Calculated properties

Q: What does RPBE//rev-vdW-DF2 give for the dissociation of SiH4* into SiH3* and H* on the Si-terminated TaSi2(10-12) surface precovered with 11.8 Si atoms/nm² (1.53 nm² cell) (remark: the reactant is unbound in this method, so this means little)?
A: The forward barrier Ea,fwd, referenced to the adsorbed reactant is 0.48 eV.

Q: What does r2SCAN+rVV10//rev-vdW-DF2 give for the reaction Rh(EtCp)(cod)* → Rh(cyclo[CH2CH2CHCHCH2CHCHCH])(EtCp)* + H* on Rh(111) precovered with 10.2 H per nm² (1.57 nm² cell, cod: 1,5-cyclooctadiene) (remark: the same calculation in rev-vdW-DF2 missed its lab check on clean surfaces' barriers; the slab's lower magnetic state isn't used)?
A: The forward barrier Ea,fwd, referenced to the adsorbed reactant is 0.56 eV and the change in apparent activation energy relative to the clean surface, both measured from the gas phase is 0.06 eV.

Q: What does rev-vdW-DF2 give for the reaction MoH2Cp2* → MoH2(Cp)* + (Cp)* on Mo(110) (remark: this method missed its lab check; an adsorbate's ring lies on the surface, and has nearly left its metal; it probably has a faster way to split)?
A: The forward barrier Ea,fwd, referenced to the adsorbed reactant is 0.31 eV.

Task: estimate the r2SCAN+rVV10//rev-vdW-DF2 result for the step in which adsorbed cyclo[CH2CH2CH2CH2CH] gives up H to the Mo/Si-terminated MoSi2(110) surface of tetragonal MoSi2, leaving cyclo[CH2CH2CH2CHCH]* (remark: the same calculation in rev-vdW-DF2 missed its lab check; only an estimate, as no saddle converged).
Answer: forward barrier Ea,fwd, referenced to the adsorbed reactant 0.57 eV

Q: What does rev-vdW-DF2 give for Ru(acac)2(CO)2* → Ru(acac)(CO)2* + acac* on Ru(10-15)/B (10.6 B per nm²) (1.69 nm² cell, acac: acetylacetonate) (remark: this method missed its lab check on clean surfaces' barriers; the surface itself rearranges; the barrier may be too high, as the path starts above the reactants' lowest state; the search may have missed a lower arrangement of the layer; DFT didn't follow the whole path)?
A: The forward barrier Ea,fwd, referenced to the adsorbed reactant is 0.62 eV.

Task: estimate the RPBE//rev-vdW-DF2 result for the reaction Ru(acac)2(CO)2* → Ru(acac)(CO)2* + acac* on Al-terminated RuAl(100) precovered with 1.9 acac per nm² (1.61 nm² cell, acac: acetylacetonate) (remark: an adsorbed state may be short-lived; the barrier may be far too high, as the path may not begin at the reactant's lowest pose).
Answer: forward barrier Ea,fwd, referenced to the adsorbed reactant 1.10 eV

Task: estimate the optB88-vdW//rev-vdW-DF2 result for TaF5* → TaF4* + F* on H-precovered, Al-terminated Al3Ta(110) (17.2 H/nm²) (1.4 nm² cell) (remark: the same calculation in rev-vdW-DF2 missed its lab check on clean surfaces' barriers; the surface itself rearranges; the search may have missed a lower arrangement of the layer; may include a further rebuilding of the surface).
Answer: forward barrier Ea,fwd, referenced to the adsorbed reactant 0.61 eV

Q: What does r2SCAN+rVV10//rev-vdW-DF2 give for the reaction AlH(CH3)2* → Al(CH3)2* + H* on Al-terminated γ-TiAl(110) precovered with 7.3 I per nm² (1.37 nm² cell) (remark: the same calculation in rev-vdW-DF2 missed its lab check on clean surfaces' barriers; the surface itself rearranges; the layer rearranges into a lower form than its reference; an adsorbed state may be short-lived; the layer has a lower arrangement that the search missed; counts from the reactant's rearranged layer; the search may have missed a lower arrangement of the layer; may include a further rebuilding of the surface; the barrier may be too low, as DFT didn't follow the whole path; the slab's lower magnetic state isn't used)?
A: The forward barrier Ea,fwd, referenced to the adsorbed reactant is 0.33 eV and the reverse Ea relative to isolated adsorbed products is 1.34 eV.

Q: What does optB88-vdW//rev-vdW-DF2 give for the bond-breaking step IrF6* → IrF5* + F* on boron-precovered iridium (211), 3.7 B nm⁻² (1.09 nm² cell) (remark: the same calculation in rev-vdW-DF2 missed its lab check on clean surfaces' barriers; further bonds break past the saddle)?
A: The forward barrier Ea,fwd, referenced to the adsorbed reactant is 0.08 eV and the TS energy vs. gas-phase reactant is -4.36 eV.

Task: estimate the optB88-vdW//rev-vdW-DF2 result for the surface step Al(CH3)3(ads) → Al(CH3)2(ads) + CH3(ads) on Al/Sc-terminated Al3Sc(111) with a preadsorbed I coverage of 5.2 nm⁻² (1.16 nm² cell) (remark: the same calculation in rev-vdW-DF2 missed its lab check on clean surfaces' barriers; the layer rearranges into a higher form than its reference, and a lower one may exist).
Answer: forward barrier Ea,fwd, referenced to the adsorbed reactant 0.57 eV, reverse Ea relative to isolated adsorbed products 0.71 eV and TS energy vs. gas-phase reactant -0.11 eV

Task: estimate the RPBE//rev-vdW-DF2 result for the decomposition of adsorbed Mo(NH3)P(PF3)3 to adsorbed Mo(NH3)P(PF3)2 and PF3 over the Mo/N-terminated (001) surface of β-Mo2N.
Answer: forward barrier Ea,fwd, referenced to the adsorbed reactant 0.83 eV

Q: What does optB88-vdW//rev-vdW-DF2 give for SiH3N(CH3)2* ⟶ N(CH3)2* + SiH3* on Ni/Si-terminated NiSi(111) with a Cp areal density of 1.9 per nm² (1.54 nm² cell) (remark: the same calculation in rev-vdW-DF2 missed its lab check on clean surfaces' barriers; an adsorbed state may be short-lived; a lower path, on which other bonds change too, may exist)?
A: The forward barrier Ea,fwd, referenced to the adsorbed reactant is 0.46 eV.